- Fe$_{3}$SnGe, (10$\bar{1}$1)-cut slab, thickness ≈ 8 Å, indices referred to the ordered cell, Ru substituted for the outermost Fe: PBEsol ⟨d$_{NN}$⟩ 2.486 Å, thickness d from the bottommost to the topmost atom 7.570 Å, minimum distance d$_{min}$ from a substitution site to any atom in the rest of the slab 2.465 Å
- (11$\bar{2}$0) NbPtCu surface (P$\bar{6}$m2, #187), slab thickness = 8.6 Å: r2SCAN ⟨d$_{NN}$⟩ 2.580 Å, extent of the slab's atomic coordinates along the surface normal 6.881 Å, minimum nearest-neighbour distance 2.478 Å
- (010) Sc$_{5}$GaN$_{6}$ surface (C2/m, #12), slab thickness = 4.7 Å: r2SCAN ⟨d$_{NN}$⟩ 2.160 Å, extent of the slab's atomic coordinates along the surface normal 3.002 Å, minimum nearest-neighbour distance 2.146 Å
- (001) Rh$_{5}$In$_{6}$ surface (Immm, #71), slab thickness = 13.6 Å: r2SCAN ⟨d$_{NN}$⟩ 2.706 Å, extent of the slab's atomic coordinates along the surface normal 11.72 Å, minimum nearest-neighbour distance 2.639 Å
- (11$\bar{2}$0) Au$_{2}$AgCuIn surface (R3m, #160), slab thickness = 5.9 Å: r2SCAN ⟨d$_{NN}$⟩ 2.610 Å, extent of the slab's atomic coordinates along the surface normal 5.829 Å, minimum nearest-neighbour distance 2.428 Å
- (110) HfTi$_{3}$Cu$_{2}$ surface (P4mm, #99), slab thickness = 6.3 Å: r2SCAN ⟨d$_{NN}$⟩ 2.598 Å, extent of the slab's atomic coordinates along the surface normal 4.384 Å, minimum nearest-neighbour distance 2.536 Å
- Sc$_{7}$Rh$_{2}$Se$_{2}$, (010)-cut slab, thickness ≈ 14 Å, indices referred to the ordered cell, Ir substituted for the outermost Rh: PBEsol ⟨d$_{NN}$⟩ 2.614 Å, thickness d from the bottommost to the topmost atom 12.44 Å, minimum distance d$_{min}$ from a substitution site to any atom in the rest of the slab 2.503 Å
- (100) NbWMo$_{3}$ surface (I4mm, #107), slab thickness = 11.1 Å: r2SCAN ⟨d$_{NN}$⟩ 2.666 Å, extent of the slab's atomic coordinates along the surface normal 9.381 Å, minimum nearest-neighbour distance 2.561 Å
- (11$\bar{2}$0) CuFeSb surface (R3m, #160), slab thickness = 4.1 Å: r2SCAN ⟨d$_{NN}$⟩ 2.498 Å, extent of the slab's atomic coordinates along the surface normal 2.949 Å, minimum nearest-neighbour distance 2.412 Å
- Ag2CuAl2 (R3m), (11-20) surface, 5.7 Å film: r2SCAN ⟨d$_{NN}$⟩ 2.564 Å, extent of the slab's atomic coordinates along the surface normal 4.308 Å, minimum nearest-neighbour distance 2.419 Å
- (10$\bar{1}$0) Ta$_{2}$NbP$_{3}$ surface (R32, #155), slab thickness = 6.6 Å: r2SCAN ⟨d$_{NN}$⟩ 2.466 Å, extent of the slab's atomic coordinates along the surface normal 5.324 Å, minimum nearest-neighbour distance 2.437 Å
- (100) Ta$_{2}$Ge surface (Pnma, #62), slab thickness = 13.6 Å: r2SCAN ⟨d$_{NN}$⟩ 2.608 Å, extent of the slab's atomic coordinates along the surface normal 12.29 Å, minimum nearest-neighbour distance 2.521 Å